Calculated properties

[HSE12s] magnesium rhodium zinc silicide (MgRh2Zn3Si2) [P3m1, No. 156], V_Si^{0} (site 1 of 2), 32-atom supercell: DOS near EF (about ±0.4 eV) = 0.224 states/eV per atom
[HSE06 hybrid DFT] D019 MoIr3, Zn_Ir, substitution level 1/18: DOS near EF (about ±0.4 eV) = 0.485 states/eV per atom
[HSEsol] Ba-Sr-Cu compound BaSr2Cu [R3m, No. 160]: DOS near EF (about ±0.4 eV) = 0.869 states/eV per atom
[r2SCAN meta-GGA] La-Pd-Sn compound La4Pd2Sn5 [C2/m, No. 12]: DOS near EF (about ±0.4 eV) = 0.470 states/eV per atom
[r2SCAN meta-GGA] barium gallium aluminum germanide (Ba2Ga3Al4Ge) [P-4m2, No. 115] (remark: doubtful): DOS near EF (about ±0.4 eV) = 0.201 states/eV per atom
[DFT (PBEsol)] B2 YAl, Sr_Y, substitution level 1/16 (remark: doubtful): DOS near EF (about ±0.4 eV) = 0.424 states/eV per atom
[vdW-DF-cx] indium copper manganese sulfide (In2CuMnS4) [I-42m, No. 121], Al_Mn, substitution level 1/4: DOS near EF (about ±0.4 eV) = 0.352 states/eV per atom, spin polarization P close to the Fermi level = -42.82 %, total magnetization of the cell = 11.64 Bohr magnetons, largest single-site spin moment (m_max) = 3.816 Bohr magnetons
[r2SCAN meta-GGA] Sn7Ge4Si [P3m1], neutral Ge vacancy (site 3 of 4), 36-atom cell: DOS near EF (about ±0.4 eV) = 0.220 states/eV per atom
[DFT (PBEsol)] FeCo3N [R-3m]: DOS near EF (about ±0.4 eV) = 0.903 states/eV per atom, spin polarization P close to the Fermi level = -65.15 %, largest single-site spin moment (m_max) = 3.035 Bohr magnetons
[optB88-vdW] Cu4Al3 [R3m] (remark: doubtful): DOS near EF (about ±0.4 eV) = 0.266 states/eV per atom
[vdW-DF] ZrTiTe4 [P2/m]: DOS near EF (about ±0.4 eV) = 0.447 states/eV per atom
[r2SCAN+rVV10] hafnium rhodium nickel boride (Hf3Rh3Ni2B) [P-62m, No. 189]: DOS near EF (about ±0.4 eV) = 0.406 states/eV per atom